Calculated properties

Q: What does DFT-r2SCAN give for a neutral O vacancy in Ni7Ti9O24 [R3] (O-rich)?
A: The formation energy is 5.2 eV.

Task: estimate the DFT-r2SCAN result for a neutral In vacancy in Zr10Ni4Pt6In6Sb3Te [P1] (In-rich).
Answer: formation energy 3.4 eV